First-principles data

Within hybrid DFT (HSE06), a H_Se center in α-arsenic selenide (occupying 4e with 2 As neighbours at an average 2.41 Å) is found to have a nearest-neighbour H–As distance, charge state +1 of 1.52 Å, a hydrogen displacement from the lattice site in the +1 charge state of 0.85 Å, a nearest-neighbour H–As distance, charge state 0 of 1.53 Å, a hydrogen displacement from the lattice site in the 0 charge state of 0.91 Å, a nearest-neighbour H–As distance, charge state -1 of 1.53 Å and a hydrogen displacement from the lattice site in the -1 charge state of 1.22 Å.